Simulation summary

With HISS, we obtain for an O vacancy in amorphous InGaZnO4 of low density (5.24 g/cm³) (168-atom sample no. 6) (remark: a learned potential made the glass; not checked against measurements; corrected for the glass's own relaxation) a percolation threshold energy for long-range hopping above the most stable site, charge state +2 of 2.08 eV.

With transition-state theory on r²SCAN+rVV10, we obtain for the reaction [C4H9O3P]H* + Hf(NEtMe)4 → [C4H9O3P]Hf(NEtMe)3* + HNEtMe (Hf(NEtMe)4 = tetrakis(ethylmethylamido)hafnium) at a full inhibitor layer of butylphosphonic acid (bound by BuPO3H2 + OH* → PC4H10O3* + H2O; 3.4 per nm²) on amorphous SiO2 with 4.1 OH per nm² (1.45 nm² cell, gas at 10 Pa) (remark: not checked against measurements; a chelated product may be lower; from a constrained structure, not a true saddle; one patch of a glass that a learned potential made; the slab has a lower form; the top may be a constrained point on the way into the layer; with estimated vibrations) a base-10 logarithm of the per-site net rate in s⁻¹ at 150 °C, assuming no competing reactions of -4.5, a base-10 logarithm of the per-site net rate in s⁻¹ at 250 °C, assuming no competing reactions of -5.1 and a base-10 logarithm of the per-site net rate in s⁻¹ at 350 °C, assuming no competing reactions of -5.5.

With r²SCAN+rVV10, we obtain for the ligand transfer Cl* + Sn(acac)2 → acac* + SnCl(acac), which hands acac to a top Hf atom (originally bonded to 4 O and 3 Cl) on surface-chlorinated monoclinic HfO2(-111) (Cl coverage: 9.2 atoms/nm²) (1.31 nm² cell) (remark: not checked against measurements; a far lower form of the product probably exists; includes the strain of a crowded layer) a ΔE (separated reactants → separated products) of -0.20 eV, an energy of reaction from the isolated reactants to the adsorbed products, without desorption of -0.90 eV and a desorption energy of the product molecule of 0.70 eV.

With PBEsol ΔSCF on r²SCAN+rVV10 geometries, we obtain for a C atom (in CH3; bonded to 3 H, and to Si of the surface; one of 2 alike) of reacted InMe3 (split into CH3In (on Si) and 2 × CH3 (on Si)) on p(2×2) asymmetric-dimer reconstruction of clean Si(100) (coverage 0.85 per nm²) (remark: not checked against measurements; other products may be lower) a C 1s binding energy shift with respect to C bound to 3 H and one In in gaseous trimethylindium of -0.49 eV.